Computed values

1. Cs2WOCl5 (I4mm): PBEsol K_0 12 GPa
2. Sc₃Ir₂Zn (P4/mmm): HISS minimum optical phonon frequency ω_min at the Γ point (imaginary modes negative) 93.95 1/cm